First-principles data

- Rh(acac)(cod) adsorbed on Rh(211) precovered with 5.6 Al per nm², 1.78 nm² cell, acac: acetylacetonate, cod: 1,5-cyclooctadiene: optB88-vdW//rev-vdW-DF2 (remark: the same calculation in rev-vdW-DF2 missed its lab check on clean surfaces; it may split as it lands; the clean surface was searched harder than the layer) ΔΔE_ads vs. clean surface (positive = weaker binding) 0.05 eV
- H2 adsorbed on Ru(0001) already carrying 2.9 CH2CHCH2 adsorbates per square nanometre, slab area 1.02 × 10⁻¹⁴ cm² per cell: optB88-vdW//rev-vdW-DF2 (remark: the same calculation in rev-vdW-DF2 missed its lab check on clean surfaces; it may split as it lands) ΔΔE_ads vs. clean surface (positive = weaker binding) 0.10 eV
- CH3OH adsorbed on the (211) face of iridium with an existing adlayer of 1.6 acac/nm², 1.82 nm² cell, acac: acetylacetonate: optB88-vdW//rev-vdW-DF2 (remark: the same calculation in rev-vdW-DF2 missed its lab check on clean surfaces; the layer has a lower arrangement that the search missed; the search may have missed a lower arrangement of the layer; the clean surface's cell may differ in width) ΔΔE_ads vs. clean surface (positive = weaker binding) -0.18 eV
- H2 adsorbed on Mo(110) already carrying 12.5 NH adsorbates per square nanometre, slab area 1.12 × 10⁻¹⁴ cm² per cell: RPBE//rev-vdW-DF2 (remark: the same calculation in rev-vdW-DF2 missed its lab check on clean surfaces; it may split as it lands; it binds differently on the clean surface) ΔΔE_ads vs. clean surface (positive = weaker binding) 0.22 eV